Calculated properties

When crystalline Nb3TiN4 on amorphous Al2O3 is calculated with r2SCAN meta-GGA (remark: a learned potential made the glass; this method failed its lab check), the effective gate work function φm,eff is 3.518 eV.
We ran r2SCAN meta-GGA on crystalline NbW on amorphous Al2O3 with 4.5 O/nm² between them (remark: a learned potential made the glass; this method failed its lab check) and found that its effective gate work function φm,eff is 4.251 eV.
We ran r2SCAN meta-GGA on Al₂O₃ covered by largely disordered Ca₃Ru (remark: a learned potential made the glass; this method failed its lab check) and found that its effective gate work function φm,eff is 3.143 eV.
We ran r2SCAN meta-GGA on Al₂O₃ covered by crystalline Tc₃Mo, interfacial oxygen 7 nm⁻² (remark: a learned potential made the glass; this method failed its lab check) and found that its effective gate work function φm,eff is 5.284 eV.
When ZrO₂ covered by crystalline Hf₃Lu, interfacial oxygen 2 nm⁻² is calculated with r2SCAN meta-GGA (remark: a learned potential made the glass; this method failed its lab check), the effective gate work function φm,eff is 3.503 eV.
When Al₂O₃ covered by crystalline W₃HfN₄, interfacial oxygen 2 nm⁻² is calculated with r2SCAN meta-GGA (remark: a learned potential made the glass; this method failed its lab check), the effective gate work function φm,eff is 5.737 eV.
We ran r2SCAN meta-GGA on crystalline Ta3Pt on amorphous HfO2 with 2 O/nm² between them (remark: a learned potential made the glass; this method failed its lab check) and found that its effective gate work function φm,eff is 3.989 eV.
We ran r2SCAN meta-GGA on HfO₂ covered by crystalline AlW, interfacial oxygen 7 nm⁻² (remark: a learned potential made the glass; this method failed its lab check) and found that its effective gate work function φm,eff is 3.876 eV.
We ran r2SCAN meta-GGA on Al₂O₃ covered by Os (remark: a learned potential made the glass; this method failed a lab check: effective work function on HfO₂) and found that its effective gate work function φm,eff is 4.495 eV.
When ZrO₂ covered by crystalline Hf₃AlN₄ is calculated with r2SCAN meta-GGA (remark: a learned potential made the glass; this method failed its lab check), the effective gate work function φm,eff is 4.776 eV.
When HfO₂ covered by Ca₃Fe is calculated with r2SCAN meta-GGA (remark: a learned potential made the glass; this method failed a lab check: effective work function on HfO₂), the effective gate work function φm,eff is 3.321 eV.
We ran r2SCAN meta-GGA on Al₂O₃ covered by Ba₃Ir (remark: a learned potential made the glass; this method failed a lab check: effective work function on HfO₂) and found that its effective gate work function φm,eff is 3.276 eV.
We ran r2SCAN meta-GGA on Ni3Sb on amorphous Al2O3 (remark: a learned potential made the glass; this method failed a lab check: effective work function on HfO₂) and found that its effective gate work function φm,eff is 4.348 eV.
When ZrO₂ covered by crystalline Ru₃W, interfacial oxygen 4.5 nm⁻² is calculated with r2SCAN meta-GGA (remark: a learned potential made the glass; this method failed its lab check), the effective gate work function φm,eff is 4.550 eV.
We ran r2SCAN meta-GGA on crystalline Al on amorphous Al2O3 with 2 O/nm² between them (remark: a learned potential made the glass; this method failed its lab check) and found that its effective gate work function φm,eff is 3.442 eV.
When HfSiO₄ covered by crystalline TiN, interfacial oxygen 4.5 nm⁻² is calculated with r2SCAN meta-GGA (remark: a learned potential made the glass; this method failed its lab check), the effective gate work function φm,eff is 5.279 eV.
We ran r2SCAN meta-GGA on Pt3Fe on amorphous ZrO2 (remark: a learned potential made the glass; this method failed a lab check: effective work function on HfO₂) and found that its effective gate work function φm,eff is 4.927 eV.
We ran r2SCAN meta-GGA on Al₂O₃ covered by crystalline Ru₃Pt (remark: a learned potential made the glass; this method failed its lab check) and found that its effective gate work function φm,eff is 5.197 eV.
When Al₂O₃ covered by crystalline Mo₃Pt, interfacial oxygen 2 nm⁻² is calculated with r2SCAN meta-GGA (remark: a learned potential made the glass; this method failed its lab check), the effective gate work function φm,eff is 4.462 eV.
We ran r2SCAN meta-GGA on Al₂O₃ covered by W₃Ru (remark: a learned potential made the glass; this method failed a lab check: effective work function on HfO₂) and found that its effective gate work function φm,eff is 4.313 eV.
We ran r2SCAN meta-GGA on SiO₂ covered by AgIr (remark: a learned potential made the glass) and found that its effective gate work function φm,eff is 3.990 eV, its metal work function after separation from the dielectric is 4.073 eV and its unrelaxed Wad is 0.302 J m⁻².
When crystalline NbW on amorphous ZrO2 with 4.5 O/nm² between them is calculated with r2SCAN meta-GGA (remark: a learned potential made the glass; this method failed its lab check), the effective gate work function φm,eff is 3.973 eV.
We ran r2SCAN meta-GGA on HfO₂ covered by La₃Nb (remark: a learned potential made the glass; this method failed a lab check: effective work function on HfO₂) and found that its effective gate work function φm,eff is 3.228 eV.
We ran r2SCAN meta-GGA on ZrO₂ covered by Ti₃Ni (remark: a learned potential made the glass; this method failed a lab check: effective work function on HfO₂) and found that its effective gate work function φm,eff is 3.688 eV.
We ran r2SCAN meta-GGA on HfO₂ covered by crystalline Ti₃VN₄, interfacial oxygen 4.5 nm⁻² (remark: a learned potential made the glass; this method failed its lab check) and found that its effective gate work function φm,eff is 5.128 eV.
When Al₂O₃ covered by Hf₃Re is calculated with r2SCAN meta-GGA (remark: a learned potential made the glass; this method failed a lab check: effective work function on HfO₂), the effective gate work function φm,eff is 3.645 eV.
When HfO₂ covered by Co₃Cd is calculated with r2SCAN meta-GGA (remark: a learned potential made the glass; this method failed a lab check: effective work function on HfO₂), the effective gate work function φm,eff is 3.835 eV.
When ZrO₂ covered by crystalline VC, interfacial oxygen 4.5 nm⁻² is calculated with r2SCAN meta-GGA (remark: a learned potential made the glass; this method failed its lab check), the effective gate work function φm,eff is 3.954 eV.
When ZrO₂ covered by crystalline Zr₃MoC₄, interfacial oxygen 4.5 nm⁻² is calculated with r2SCAN meta-GGA (remark: a learned potential made the glass; this method failed its lab check), the effective gate work function φm,eff is 3.461 eV.
When ZrO₂ covered by CoW is calculated with r2SCAN meta-GGA (remark: a learned potential made the glass; this method failed a lab check: effective work function on HfO₂), the effective gate work function φm,eff is 4.258 eV.
When Sc3Mo on amorphous Al2O3 is calculated with r2SCAN meta-GGA (remark: a learned potential made the glass; this method failed a lab check: effective work function on HfO₂), the effective gate work function φm,eff is 3.443 eV.
When HfO₂ covered by crystalline TiW, interfacial oxygen 2 nm⁻² is calculated with r2SCAN meta-GGA (remark: a learned potential made the glass; this method failed its lab check), the effective gate work function φm,eff is 3.820 eV.